hexagonal CaPtAs (space group P-6m2, #187), (11-20) surface, film thickness 4.2 Å
functional: r2SCAN
electronic density of states near the Fermi level (within about 0.2 eV): 0.623 states/eV per atom

tetragonal LaYAgAl (space group P4mm, #99), (110) surface, film thickness 5.0 Å
functional: r²SCAN+SOC
electronic density of states near the Fermi level (within about 0.2 eV): 1.142 states/eV per atom

tetragonal CaCo2B2N (space group I4/mmm, #139), (100) surface, film thickness 5.1 Å
functional: r2SCAN
electronic density of states near the Fermi level (within about 0.2 eV): 0.372 states/eV per atom
electron spin polarization in an energy window around EF: -13.81 %
max. atomic spin moment ms: 1.306 μ_B

rhombohedral MgTi2C (space group R3m, #160)
functional: v2-sregTM
electronic density of states near the Fermi level (within about 0.2 eV): 0.678 states/eV per atom
Fermi-surface average of vF: 2.857 10⁵ m/s